Calculated properties

nitrided SiO$_{2}$ film on the polar 4H-SiC surfaces, Si atom (bonded to 4 O at 1.58 to 1.80 Å; 3.0 Å from the defect's centre; 3.8 Å into the amorphous SiO2 from the interface at the Si face (0001) of 4H-SiC) at an O vacancy (charge +2; 5.4 Å into the amorphous SiO2 from the interface at the Si face (0001) of 4H-SiC) in a stack by hybrid DFT (HSE06) (remark: one small model of the interface; atoms move off their sites) => IAO atomic charge of silicon in the electronic ground state 1.85 e
thermal ALD of PtSi on Si-terminated PtSi(011) (axes b < a < c) from Pt(CH3)3Cp, then SiHCl3, then H2, doses: 10 Pa for 2 s then 100 Pa for 10 s then 100 Pa for 10 s, with 5 s purges by a mean-field microkinetic model on optB88-vdW//rev-vdW-DF2 (worse than guessing on published processes) (remark: this model missed its lab check; the model has no sink for the precursor's carbon, so any that stays limits growth; saturation is unsure, as dense layers rebuild the surface; no growth of PtSi, with solid C favoured; that may be false, as this functional puts deposition too far uphill) => net Pt GPC at 200 °C 0.00 atoms/nm², net Si GPC at 200 °C 0.00 atoms/nm², net Pt GPC at 300 °C 0.00 atoms/nm², net Si GPC at 300 °C 0.00 atoms/nm²